DFT results

Crystal; Space group; System; Theory; Result
orthorhombic Ba1 Ca1 S4 Sr2; #65; -3% biaxial strain in the (001) plane, other dimensions held; DFT-HSE06; "mean distance to the nearest neighbour 2.892 Å; shortest distance from Ba to its first shell of neighbours 3.048 Å; longest distance from Ba to its first shell of neighbours 3.083 Å"
cubic Cr1 Rh3; #221; +2% biaxial strain in the (001) plane, other dimensions held; DFT-PBEsol; "mean distance to the nearest neighbour 2.670 Å; shortest distance from Rh to its first shell of neighbours 2.670 Å; longest distance from Rh to its first shell of neighbours 2.697 Å"
hexagonal Cl3 Co1 Cs1; #194; +2.25% biaxial strain in the (0001) plane, other dimensions held; DFT-r2SCAN; "mean distance to the nearest neighbour 2.693 Å; shortest distance from Co to its first shell of neighbours 2.439 Å; longest distance from Co to its first shell of neighbours 2.439 Å"
monoclinic Cl4 Cu4 I2 K1 Rb1; #6; +4.5% biaxial strain in the (100) plane, other dimensions held; DFT-HSE06; "mean distance to the nearest neighbour 2.571 Å; shortest distance from Cu to its first shell of neighbours 2.385 Å; longest distance from Cu to its first shell of neighbours 2.868 Å"
monoclinic Pt5 Y1; #8; on the lattice of PuPt5; DFT-PBEsol; "mean distance to the nearest neighbour 2.720 Å; mean distance from the Y site to its 16 nearest neighbours 3.109 Å"
tetragonal Al4 Co1 Gd2 Si2; #139; +4.5% shear strain between [110] and [001]; DFT-PBEsol; "mean distance to the nearest neighbour 2.573 Å; shortest distance from Al to its first shell of neighbours 2.389 Å; longest distance from Al to its first shell of neighbours 3.100 Å"
tetragonal Ga1 Mg1 Ni6; #123; on the lattice of MgPt6Ga; DFT-PBEsol; "mean distance to the nearest neighbour 2.649 Å; mean distance from the Ni site to its 12 nearest neighbours 2.760 Å"
orthorhombic Al2 Ga1 N3; #38; on the lattice of InAl2N3; DFT-HSE06; "mean distance to the nearest neighbour 1.978 Å; mean distance from the Ga site to its 5 nearest neighbours 2.102 Å"